r2SCAN run on near-interface Si vacancy, SiO2 on the polar faces of 4H SiC, model no. 4, 6.4 Å into the 4H-SiC from interface 2, the C face, (000-1), of 4H-SiC against SiO2, at a site bonded to 4 C, Fermi level at the VBM of 4H-SiC, against Si (remark: one site in one model; not checked against measurements) finished: defect formation energy in charge state -1 = 8.55 eV, defect formation energy in charge state -2 = 10.61 eV, defect formation energy in charge state -3 = 13.05 eV, defect formation energy in charge state -4 = 15.95 eV